| crystal | method | remark | shortest Mn-C distance (centre to ligand) [Å] | longest Mn-C distance (centre to ligand) [Å] | intrinsic atomic orbital charge on the central Mn [e] | Bader charge on the central Mn [e] |
|---|---|---|---|---|---|---|
| gaseous Mn(C5Me5)2 | PBE0-D3(BJ) | - | 2.065 | 2.140 | 0.80 | 0.91 |
| gaseous Mn(CO)5 | PBE0-D3(BJ) | - | 1.802 | 1.841 | 0.44 | 0.93 |
| gaseous Mn(MeCp)2 | PBE0-D3(BJ) | a ground state's spin is unsure | 2.069 | 2.167 | 0.84 | 0.93 |